DFT results

| Formula | Space group | Theory | Color coordinate L* | CIELAB a* (+ red, − green) | b* (CIELAB color) | C* (CIELAB color) |
|---|---|---|---|---|---|---|
| PrPd2Ge | Pnma | r2SCAN meta-GGA | 78 | -1 | 8 | 8 |
| Ca2IrAuC | P4/mmm | r2SCAN meta-GGA | 72 | -1 | 3 | 3 |
| HfZr3N | Pm-3m | r2SCAN meta-GGA | 78 | -1 | 3 | 3 |
| Sc2Mg2Ag2AuTl | P-4m2 | r2SCAN meta-GGA | 71 | 8 | -1 | 8 |